Simulation summary

1. Ga2Al2PAs3 (R3m), (11-20) surface, 7.9 Å film: DFT-LDA IP 5.44 eV
2. W4SeS7, neutral S vacancy (site 1 of 3) in a sheet, 36-atom cell: GGA-PBE (remark: doubtful) IP 5.56 eV
3. AgPS$_{3}$(110) slab (C2/m, No. 12), thickness t = 11.3 Å: GGA-PBE IP 5.75 eV
4. SnZrSeS$_{3}$, 2D slab: HSE (remark: doubtful) IP 6.29 eV